Simulation summary

## ScVC<sub>2</sub> (11-20) in No. 166, 6.1 Å thick film
DFT (PBE) results
workfunction: 3.3 eV

## Ru<sub>3</sub>Ga (100) in No. 139, 7.4 Å thick film
DFT-LDA results
workfunction: 5.1 eV

## NiAs-type titanium monosulfide (10-10), 8.3 Å thick film
DFT (PBE) results
workfunction: 3.8 eV

## ZrGa2-type TiAl<sub>2</sub> (010), 12.2 Å thick film
DFT (PBE) results
workfunction: 4.2 eV

## rock-salt PbSe in Fm-3m, (110) surface, 10.8 Å film
DFT (PBE) results
workfunction: 4.3 eV

## Ru<sub>2</sub>Ni<sub>2</sub>Cu (001) in No. 12, 5.4 Å thick film
DFT (PBE) results
workfunction: 5.0 eV

## NbHfO4 in #14, (001)-oriented surface, 5.3 Å film
DFT-LDA results
workfunction: 4.7 eV

## PtSi (platinum silicide), thin (010)-oriented layer, ca. 7 Å thick, outermost platinum exchanged for palladium
DFT (PBEsol) results
workfunction: 4.8 eV